DFT (r2SCAN) predicts that fluorine substituting for oxygen in amorphous indium gallium zinc oxide (In:Ga:Zn = 10:1:1) (charge -1, as a fluoride ion, with two electrons trapped near it, with F bonded to In at 2.31 Å, In at 2.32 Å, In at 2.34 Å) (remark: a learned potential made the glass; the ion has left its site, so it's more like an interstitial near a neutral vacancy; in a larger cell the conduction band may take its electrons) has a highest harmonic wavenumber of the defect's atoms, with the host held of 298 cm-1 and a Bader charge of that F of -0.82 e.